Calculated properties

compound, space group, functional, result
AsBr3Hg3, "P-3m1, no. 164", r2SCAN+rVV10, mass density 7.32 g/cc; E_compound − E_competing phases 25 meV per atom; atomization energy per atom 1.79 eV/atom
VGe2, P6222, DFT-r2SCAN, mass density 7.51 g/cc; E_compound − E_competing phases 94 meV per atom; atomization energy per atom 4.26 eV/atom; DOS at EF 0.38 per eV per atom
Cu2GeTe2Se, Imm2, DFT-r2SCAN, mass density 5.86 g/cc; E_compound − E_competing phases 30 meV per atom; DOS at EF 0.21 per eV per atom
O16P4V3, "P21/c, no. 14", r2SCAN+U, mass density 3.07 g/cc; E_compound − E_competing phases 23 meV per atom